{"formula": "monoclinic Na5CeO5", "sg": "C2/m, No. 12", "xc": "HSE", "theoretical smallest direct band-gap energy E_g,dir [eV]": 0.48}